* (001)-oriented polar orthorhombic Hf<sub>0.5</sub>Zr<sub>0.5</sub>O<sub>2</sub> film (space group Pca2_1) between two short-circuited TaN(110) electrodes, 8 cation layers, ordered alloy, rock-salt TaN strained to match the film, abrupt interfaces, single domain, polarization referenced to cubic fluorite: r2SCAN+rVV10 (remark: not checked against measurements) out-of-plane zero-field polarization of the structure in the film's middle (counted from cubic fluorite) 46.9 μC/cm², electric displacement field in the film's middle 45.1 μC/cm², out-of-plane strain in the film's middle (relative to the bulk at the same in-plane lattice) 0.2 %, mean out-of-plane polar cation-anion offset in the bulk 0.29 Å
* hydrolytic cleavage of the silicon–carbon bond in Si(CH<sub>2</sub>SiH<sub>3</sub>)<sub>2</sub>(OH)-CH<sub>2</sub>SiH<sub>3</sub> (a molecular model for SiC or SiCO) by H<sub>3</sub>O⁺ in aqueous acid, 1 M etchant, +3 explicit H2O, dissociative route: PBE0-D3(BJ)/SMD//B3LYP-D4 (remark: this method missed its lab check; probably too high, as the hydronium must stay beside the bond) Gibbs energy barrier at 25 °C (largest rise from the reactants or any minimum reached first) 148.9 kJ/mol, log10 of the Eyring rate per bond in s⁻¹ (25 °C, 1 mol/L of etchant) -13.3
* SiH3N(C(CH3)(NCH(CH3)2))(CH(CH3)2) adsorbed on Si-terminated NiSi2(111): r2SCAN+rVV10//rev-vdW-DF2 (remark: the same calculation in rev-vdW-DF2 missed its lab check on binding energies) harmonic free energy of adsorption at 10 Pa (200 °C) 0.73 eV, harmonic free energy of adsorption at 10 Pa (300 °C) 1.02 eV, harmonic free energy of adsorption at 10 Pa (400 °C) 1.30 eV
* bare W(110), reaction Hf(NMe2)4 → Hf(NMe2)3* + NMe2* (Hf(NMe2)4 = tetrakis(dimethylamido)hafnium) at a full inhibitor layer of butyl(dimethylamino)dimethylsilane (bound by SiMe2(nBu)(NMe2) → SiC8H20N* + ½ H2; 2.0 per nm²), 1.48 nm² cell, gas at 10 Pa: transition-state theory on optB88-vdW//r2SCAN+rVV10 (remark: not checked against measurements; with estimated vibrations) log10 of the rate constant of the reaction from the adsorbed state in s⁻¹ (250 °C) -18.4
* gas-phase dissociation InMe3(NH3)⁻ (in loosely held pieces) → InMe3⁻ + NH3: ωB97M-V//ωB97X-D3(BJ) (remark: not checked against measurements; the ion is at best metastable; a dipole-bound anion wouldn't show in this basis) dissociation energy at 0 K 0.19 eV
* an isolated pair of neutral V and Te atoms, lowest electronic state found, relative to the separate atoms: scalar-relativistic ωB97M-V (remark: not checked against measurements) interaction energy (2.2 Å apart) -2.351 eV
* polar orthorhombic (Pca21) Hf0.5Zr0.5O2 with Ce on 6.25% of the cation sites, (111) film at -2% biaxial strain, one quasi-random Hf15Zr15Ce2O64 cell, uniform polarization reversal with oxygen crossing the cation planes, through Pbcm: GGA-PBEsol (remark: the same calculation in r2SCAN+rVV10 missed its lab check; real films switch at far lower fields) intrinsic coercive field from the path's steepest slope (forward) 16.5 MV/cm, intrinsic coercive field from the path's steepest slope (backward) 16.8 MV/cm
* Sb–W pair (neutral atoms, isolated), pair energy minus the sum of the isolated-atom energies, lowest state found: scalar-relativistic MP2 (remark: not checked against measurements) interaction energy (0.45 Å apart) 5710.1 eV, interaction energy (1 Å apart) 289.5 eV
* O3 adsorbed on TiN(111), with a full layer of NH in the places of the next N, coverage 1.08 per nm², intact: r2SCAN+rVV10 (remark: an idealized termination; at best metastable, as a reacted form is lower in r2SCAN+rVV10; a bond of the surface opens) deformation energy of the surface 3.58 eV, deformation energy of the adsorbate 1.56 eV, interaction energy of the deformed adsorbate and surface -8.35 eV, nonlocal dispersion term of the adsorption energy -0.06 eV, zero-point energy change on adsorption 0.03 eV, highest harmonic wavenumber of the adsorbate 921 cm-1
* [Ir(H<sub>2</sub>O)<sub>6</sub>]³⁺(aq) ⇌ [Ir(OH)(H<sub>2</sub>O)<sub>5</sub>]²⁺(aq) + H⁺(aq): PBE0-D3(BJ)/SMD//B3LYP-D4 with 12 explicit outer waters (remark: the same calculation in ωB97M-V/SMD missed its lab check; the method's mean absolute error on like measurements is 2.2 log units) pKa at 25 °C 1.6
* wurtzite GaN with Lu on 16.7% of the cation sites, stress-free, one quasi-random Ga40Lu8N48 cell: r2SCAN+rVV10 (remark: not checked against measurements) longitudinal sound speed along c at open circuit 6.69 km/s
* O<sub>3</sub>* dissociation to O<sub>2</sub>* and O* on the Ru(0001) surface at a Cp precoverage of 1.3 nm⁻², slab cell with a surface area of 1.59 nm²: rev-vdW-DF2 (remark: this method missed its lab check on clean surfaces' barriers; no saddle, as the path falls straight to the products; a reactant or product has no intact minimum; further bonds break past the saddle) energy of the proposed path's top relative to the gas-phase reactant -3.53 eV
* reactant complex for the gas-phase reaction of Si(OCH<sub>3</sub>)<sub>3</sub>(CH<sub>2</sub>CH<sub>2</sub>CH<sub>3</sub>) with Si(OH)<sub>2</sub>(OSiH<sub>3</sub>)<sub>2</sub> to give Si(OCH<sub>3</sub>)<sub>2</sub>(CH<sub>2</sub>CH<sub>2</sub>CH<sub>3</sub>)(OSi(OH)(OSiH<sub>3</sub>)<sub>2</sub>) and CH<sub>3</sub>OH, singlet; second reactant: a molecular model of a geminal silanol; surface modeled: silica: PW6B95-D3(BJ)//ωB97X-D3(BJ) (remark: not checked against measurements) enthalpy at 298 K relative to the separated reactants -53.4 kJ/mol
* the gas-phase dissociative electron attachment e⁻ + BCl3(OH2) → BCl2(OH2)⁻ (as loosely held pieces) + Cl: PBE0-D3(BJ)//ωB97X-D3(BJ) (remark: not checked against measurements) thermochemical threshold energy at 0 K 3.43 eV
* wurtzite CdS [P63mc], interstitial C, with the pure elements as reservoirs: r2SCAN+rVV10 with HSE06 band edges (remark: a lower state may be missing; not checked against measurements) formation energy with Fermi level in mid gap 4.72 eV, most stable charge with Fermi level in mid gap 1 e
* 4H-SiC (P63mc) doped with antimony to 1.3×10²¹ cm⁻³ (2.78% of the carbon sites), charge-neutral periodic doping, hexagonal site bonded to 4 silicon atoms, cell fixed to the undoped r2SCAN lattice, dopant site symmetry 3m, no spin-orbit interaction: r²SCAN (remark: not checked against measurements; another form is close in energy, and other methods may prefer it) Fermi level above the conduction band edge (undoped host with as many electrons in jellium) 0.379 eV
* aqueous cleavage of the Ge-O bond of Ge(OH)3-OSiH3 (a cluster model of SiGe's oxide) by two HF, associative route in 1 M pre-associated etchant with 3 extra explicit solvent waters, an alternative to the lowest-lying route located: r2SCAN-D4/SMD//B3LYP-D4 (remark: this method missed its lab check) Gibbs energy barrier at 25 °C (largest rise from the reactants or any minimum reached first) 33.7 kJ/mol
* Mo(C<sub>2</sub>H<sub>5</sub>)F<sub>3</sub>/Mo(110): RPBE//rev-vdW-DF2 (remark: the same calculation in rev-vdW-DF2 missed its lab check) formation energy (against Mo(s), CH4(g), HF(g) and H2(g)) -0.43 eV
* *SiBrCl<sub>2</sub> → *SiBrCl + *Cl on NbSi<sub>2</sub>(10-12) (Si-terminated): r2SCAN+rVV10//rev-vdW-DF2 (remark: the same calculation in rev-vdW-DF2 missed its lab check) activation barrier from the adsorbed reactant 0.24 eV
* dried amorphous SiO<sub>2</sub> surface exposing strained Si sites (free OH density 1.4 nm⁻²), tetrakis(dimethylamido)hafnium adsorbed on a full inhibitor layer of butanethiol (bound by BuSH → C4H9S* + H*; 0.7 per nm²), lateral cell area 1.45 nm², under 10 Pa of gas: transition-state theory on ωB97M-V//r2SCAN+rVV10 (remark: not checked against measurements; one patch of a glass that a learned potential made; the slab has a lower form; with estimated vibrations) log10 of the equilibrium fractional coverage by the intact molecule, ignoring reactions (250 °C) -0.3
* [Nb(O<sub>2</sub>)<sub>3</sub>(H<sub>2</sub>O)]- (solvent: water), roughly capped octahedral, singlet, ligand bound by 6 O; ligand, in any protonation state: peroxide: B3LYP-D4/C-PCM with no outer waters highest harmonic wavenumber 3795 cm-1
* aqueous-phase conversion of [Ni(C<sub>6</sub>H<sub>5</sub>O<sub>7</sub>)(H<sub>2</sub>O)<sub>3</sub>]⁻ to [Ni(C<sub>6</sub>H<sub>5</sub>O<sub>7</sub>)(OH)(H<sub>2</sub>O)<sub>2</sub>]²⁻ with release of H⁺, ligand, in any protonation state: citrate: LC-ωPBE-D3(BJ)/SMD//B3LYP-D4 with no outer waters and a literature proton hydration energy (remark: the same calculation in ωB97M-V/SMD missed its lab check; the method's mean absolute error on like measurements is 4.1 log units) pKa at 25 °C 16.0
* hydroxylated m-ZrO<sub>2</sub>(-111) surface (4.5 bridging OH/nm²), reaction Ru(tmm)(CO)3 → RuC7H6O3* (in which its C bonds to the surface's O; Ru(tmm)(CO)3 = tricarbonyl(trimethylenemethane)ruthenium), in-plane cell area 1.33 nm²: rev-vdW-DF2//r2SCAN+rVV10 (remark: r2SCAN+rVV10 missed its lab check on barriers) activation barrier (from the adsorbed state) 0.74 eV, transition-state energy (relative to the separated reactants) 0.16 eV
* a-HfO<sub>2</sub> with OH coverage of 6.7 nm⁻², C atom (bonded to 3 H and C) of intact adsorbed acetic acid, adsorbate coverage of 0.84 per nm²: PBEsol ΔSCF on r2SCAN+rVV10 geometries (remark: its lab check passed, but had no case like this; one small patch, and a learned potential made the glass) core-level C 1s binding energy (from the vacuum level of the adsorbate-free surface, calibrated to one measured line) 290.59 eV
* reaction Rh(CH3C(O)CHC(CH2)O)(acac)2* → Rh(acac)2* + CH3C(O)CHC(CH2)O* on Rh(211), acac: acetylacetonate: RPBE//rev-vdW-DF2 (remark: this method puts whole depositions too far uphill) reaction energy (each species adsorbed separately) -1.08 eV
* amorphous In-Ga-Zn-O (In:Ga:Zn = 1:3:6), O atom (neighbours Zn at 1.88 Å (which has 4 O), Zn at 1.94 Å (3 O), In at 2.11 Å (5 O), Zn at 2.41 Å (5 O); 3.21 Å from the defect) at an O vacancy (charge 0; the missing O was bonded to 1 Ga and 3 Zn; nearest metals Zn at 1.5 Å, Zn at 1.6 Å, Zn at 1.9 Å, Ga at 2.6 Å and Zn at 3.1 Å), 1 eV broadening, energies calibrated against the measured ZnO peak: r2SCAN with half a core hole (remark: not checked against measurements; a learned potential made the glass; includes a lasting rearrangement of the glass) peak cross-section of the O K-edge absorption (1st of 3 peaks) 0.79 Mb, peak cross-section of the O K-edge absorption (2nd of 3 peaks) 1.16 Mb, peak cross-section of the O K-edge absorption (3rd of 3 peaks) 0.80 Mb
* ZnO:Sr (P63mc, [Sr] = 2.6×10²¹ cm⁻³, 6.25% of Zn sites), periodic dopants in charge state q = 0, undoped lattice parameters from r2SCAN, w/o SOC: TASK on r2SCAN geometries (remark: not checked against measurements) number of free carriers per dopant in the host's bands 0.00
* CuCl (110) surface, ligand transfer Cl* + Hacac → acac* + HCl, which hands acac to a top Cu atom (originally bonded to 3 Cl), 1.60 nm² slab cell: RPBE//r2SCAN+rVV10 (remark: r2SCAN+rVV10 missed its lab check on barriers; a lower path may exist; the whole slab distorted, so it may not be the real surface) activation barrier (from the adsorbed state) 1.27 eV, transition-state energy (relative to the separated reactants) 1.61 eV, reverse barrier (from the adsorbed products) -0.02 eV
* zinc atom in place of scandium at the Σ5 [001](210) symmetric tilt grain boundary in L12 Al<sub>3</sub>Sc, one impurity atom per 1.12 nm²: GGA-PBEsol (remark: not checked against measurements) Rice-Wang change in the work of separation per solute atom (negative if embrittling) (solute left where the cleavage finds it) 0.05 eV
* gaseous Cl2O, name: dichlorine monoxide: ωB97M-V//ωB97X-D3(BJ) Cl 3p share of the orbital emptied by vertical ionization 57 %, O 2p share of the orbital emptied by vertical ionization 43 %, root-mean-square radius of the orbital emptied by vertical ionization 1.6 Å
* amorphous In-Ga-Zn-O (In:Ga:Zn = 3:1:2), defectless: r2SCAN ΔSCF (remark: such values missed their lab check; a learned potential made the glass) change in the mean binding-energy difference O 1s less In 3d (relative to crystalline In2O3, highest of 7 quenched samples) 0.12 eV, scatter (1σ) of the change in the mean binding-energy difference O 1s less In 3d (over 7 quenched samples) 0.06 eV, change in the mean binding-energy difference O 1s less Zn 2p (relative to crystalline ZnO, mean over 7 quenched samples) -0.41 eV, change in the mean binding-energy difference O 1s less Zn 2p (relative to crystalline ZnO, lowest of 7 quenched samples) -0.47 eV, change in the mean binding-energy difference O 1s less Zn 2p (relative to crystalline ZnO, highest of 7 quenched samples) -0.31 eV, scatter (1σ) of the change in the mean binding-energy difference O 1s less Zn 2p (over 7 quenched samples) 0.06 eV
* amorphous In-Ga-Zn-O (In:Ga:Zn = 1:4:1), Ga atom (bonded to 5 O; 3.32 Å from the defect) at interstitial H (charge -1; as a hydroxyl; nearest metals Ga at 2.4 Å, Ga at 2.4 Å, Ga at 2.4 Å, Ga at 2.5 Å and Ga at 2.8 Å): r²SCAN (remark: not checked against measurements; a learned potential made the glass; it may ionize in a larger cell; metals trap two of the electrons, and in HSE06 such forms are almost never as stable as charge +1; without the cell's charged background, about 0.2 eV higher per unit of positive charge; with the core hole its sign may differ) initial-state Ga 1s binding-energy shift (relative to its element's mean in the defect-free film) -0.06 eV, initial-state Ga 1s binding-energy shift (relative to the same atom without the defect) -0.10 eV